We ran r²SCAN on r²SCAN+rVV10 geometries on the reaction Si-O + HBr → Si-Br + H-O of one molecule with one Si-O bond in amorphous Si₄₀O₇₀ cell representing SiOₓ at x = 1.75 (single typical site: bond length 1.63 Å, Si under attack with 4 O neighbors, departing O with 2 Si neighbors and a bond angle of 137°) (remark: barely checked against measurements; the glass is a bond-switching model; probably about 0.2 eV too low, to judge by coupled cluster on molecules) and found that its transition-state energy relative to the gas-phase molecule and pristine glass is 1.87 eV and its reaction barrier measured from the molecule's most stable state beside the bond is 1.69 eV. We ran DFT (LDA) on wurtzite Al₀.₇₅Sc₀.₂₅N co-doped with Ca (8.33% of cation sites) and Zr (8.33% of cation sites) (no applied stress, one quasirandom Al₂₈Sc₁₂Zr₄Ca₄N₄₈ supercell, single-domain homogeneous reversal by way of the h-BN-type structure) (remark: the same calculation in r2SCAN+rVV10 missed its lab check; real films switch at far lower fields) and found that its E_c,int from the path's maximum slope, forward direction is 7.0 MV/cm and its backward intrinsic coercive field (maximum-slope estimate from the switching path) is 6.3 MV/cm. When the Zn(C₂H₅)₂/W(110) adsorption system is calculated with optB88-vdW//rev-vdW-DF2 (remark: the same calculation in rev-vdW-DF2 missed its lab check; some starts fell apart, so it may be short-lived), the adsorption energy E_ads (negative = bound) is -1.80 eV and the formation energy w.r.t. Zn(s) + CH₄(g) + H₂(g) is 1.90 eV. When N2O adsorbed on Ru(0001) precovered with 3.1 Me-amd per nm² (1.59 nm² cell, Me-amd: N,N'-dimethylacetamidinate) is calculated with optB88-vdW//rev-vdW-DF2 (remark: the same calculation in rev-vdW-DF2 missed its lab check on clean surfaces), the adsorption energy E_ads (negative = bound) is -1.21 eV. We ran DFT-HSE06 on Y incorporated on the Hf sublattice next to W incorporated on the Hf sublattice in monoclinic HfO₂ (P2₁/c) (charge 0, spin 1/2, about C1 symmetry, nucleus: O with 1 W at 1.92 Å, 1 Hf at 2.10 Å and 1 Y at 2.34 Å, 1.92 Å from the atom with the most spin) and found that its isotropic part of the ¹⁷O hyperfine tensor is 0.38 MHz, its ¹⁷O dipolar hyperfine coupling T (A∥ = a_iso + 2T) is -7.49 MHz, its C_Q(¹⁷O) is -3.17 MHz, its asymmetry parameter η is 0.65, its N↑ − N↓ in the atom's Voronoi cell is 0.044 electrons and its PAW-sphere p spin population of the atom is 0.018 electrons. We ran DLPNO-CCSD(T)/CBS//B3LYP-D4 plus ωB97M-V/SMD solvation on the aqueous reaction Si(OH)2(NH2)(N(SiH3)2) + H2O2 → Si(OH)2(NH2)(OOH) + SiH3(NHSiH3) (undissociated molecules at 1 mol/L in pure water, no explicit solvent) (remark: checked against only a few measurements) and found that its free energy of reaction ΔG_r (T = 25 °C) is -20.1 kJ/mol. We ran PBEsol on r²SCAN geometries on La diffusion by exchange with a vacancy in ZrN (Fm3̄m) (replacing zirconium, with a zirconium-site vacancy as its partner) (remark: the same calculation in r2SCAN missed its lab check) and found that its activation energy for diffusion with a frozen-in vacancy concentration is 4.30 eV. When a surface O atom (bonded to Si, and to Si of the adsorbate; accepting an H bond from O; 0.2 Å above the adsorbate-free surface's top heavy atom) beside the adsorbed product of the step O-H* + Si2Cl6 → O-Si(SiCl3)Cl2* + HCl (SiCl3 = trichlorosilyl) on α-quartz SiO2(0001) with 9.7 geminal silanols per nm² (coverage 0.70 per nm²) is calculated with r²SCAN+rVV10 (remark: the product may have lower forms), the oxygen–silicon bond length is 1.64 angstrom, the O–Si(ads) bond length is 1.63 angstrom and the H···acceptor distance of the hydrogen bond accepted from O is 2.00 angstrom. When the reaction Rh(hfac)(CO)2* → Rh(CF3C(O)CC(CF3)O)(CO)2* + H* on Rh(211) precovered with 1.1 hfac per nm² (1.78 nm² cell, hfac: hexafluoroacetylacetonate) is calculated with optB88-vdW//rev-vdW-DF2 (remark: the same calculation in rev-vdW-DF2 missed its lab check on clean surfaces' barriers; a lower path, on which other bonds change too, may exist; it binds differently on the clean surface), the change in transition-state energy from the clean surface, with both energies relative to the gas is 1.10 eV. When the ligand transfer F* + GaCl3 → Cl* + GaFCl2, which hands Cl to a top Zr atom (originally bonded to 6 F) on β-ZrF₄(1̄11) surface (surface unit cell of 1.80 nm²) is calculated with transition-state theory on HSE06-D3(BJ)//r²SCAN+rVV10 (remark: r2SCAN+rVV10 missed its lab check on barriers; a higher saddle may lie on the way; a lower path may exist; the barrier may be largely the molecule's release from another site; the products lie above the transition state), the common logarithm of the reaction frequency per free site in s⁻¹ at 250 °C, gas supplied at 1 Torr is 3.0, the common logarithm of the reaction frequency per free site in s⁻¹ at 350 °C, gas supplied at 1 Torr is 2.5, the common logarithm of the elementary-step rate constant in s⁻¹ at 150 °C, referenced to the adsorbed state is 3.5, the common logarithm of the elementary-step rate constant in s⁻¹ at 250 °C, referenced to the adsorbed state is 5.2 and the common logarithm of the elementary-step rate constant in s⁻¹ at 350 °C, referenced to the adsorbed state is 6.3. We ran LC-ωPBE-D3(BJ)/SMD//B3LYP-D4 on H₃O⁺-mediated Si–C bond hydrolysis in Si(OH)₃–CH₃ (low-k SiCOH cluster model) in aqueous solution (4 more waters included explicitly, 1 mol dm⁻³ etchant, proceeds dissociatively) (remark: this method missed its lab check; probably too high, as the hydronium must stay beside the bond) and found that its G_rel of the reactant complex (RC) at 25 °C, with the infinitely separated reactants set to zero is 23.7 kJ/mol, its Gibbs energy of the first intermediate relative to the separated reactants (with the bond broken and nothing in its place, 25 °C) is 130.6 kJ/mol, its Gibbs free energy of the second intermediate (bond cleaved, nothing in its place) relative to the separated reactants at 25 °C is 137.7 kJ/mol and its ΔG of the product complex vs. separated reactants (25 °C) is -60.4 kJ/mol. When substitutional S next to substitutional Pt in Si-I (charge 0, spin 1, about C3v symmetry, nucleus: Si with 4 Si at 2.35 to 2.36 Å, 6.05 Å from the atom with the most spin, mean of 3 alike) is calculated with DFT-HSE06 (remark: the ground state is unsure; sensitive to the k-mesh; rough, as it's sensitive to the k-mesh; the isotropic part lacks core polarization), the ²⁹Si A-tensor principal component of least magnitude is -4.22 MHz, the middle principal silicon-29 HFC value by magnitude is -4.31 MHz and the ²⁹Si principal hyperfine coupling constant of largest magnitude is -6.90 MHz.